crystal & case & method & remark & result \\
\hline
V_O + S near the interface of a-SiO$_2$ on a-InGaZnO$_4$ & 1.3 Å into the amorphous InGaZnO4 from interface 1 & HSE06 & one site in one model; a metastable level; includes a wider rearrangement of the stack; this method missed its lab check & E(+3/+2) − E$_V$, with E$_V$ of amorphous InGaZnO$_4$ 1.20 eV; E(+1/0) − E$_V$, with E$_V$ of amorphous InGaZnO$_4$ 1.06 eV \\
Cu-on-Ga substitutional defect near the amorphous Al$_2$O$_3$/amorphous InGaZnO$_4$ heterointerface & 1.9 Å into the amorphous InGaZnO4 from interface 1 & TASK & one site in one model; the glass itself may hold the carrier; an unsure charge correction; the same calculation in HSE06 missed its lab check & E(0/-1) − E$_V$, with E$_V$ of amorphous InGaZnO$_4$ 0.71 eV \\